Calculated properties

At the PBEsol level, CsCl-type LuCd shows an elastic modulus C44 of 54.42 GPa, a ν_VRH of 0.301, an aggregate compressional wave velocity VP of 3.334 km s⁻¹, a vt (polycrystal) of 1.779 km s⁻¹ and a θD^el of 206.4 K.
At the PBE level, rock-salt CaS (Fm-3m) (at 4 GPa) shows an elastic modulus C44 of 34.10 GPa, a ν_VRH of 0.245, an aggregate compressional wave velocity VP of 6.974 km s⁻¹, a vt (polycrystal) of 4.055 km s⁻¹ and a θD^el of 478.9 K.